Simulation summary

Calculations on the band of the O-H stretch of hydrogen-bonded OH bonded to Si (one mode per cell) at the reacting site after the step O-H* + HfCp(NMe2)3 → O-Hf(NMe2)3* + CpH on α-cristobalite SiO2(101) surface with 4.9 single silanol groups per nm² (1.6 nm² cell) with rev-vdW-DF2 (remark: the product may have lower forms) yield a mean length of the stretching bonds of 1.042 Å.